Calculated properties

GGA-PBEsol predicts that Nb3Co3SnGeSi2 [Pm] has a volume of 15.2 Å³/atom.
PET-OMAD-S (machine-learned potential) gives AsAlNSb [#156] a formation energy of 0.41 eV/atom.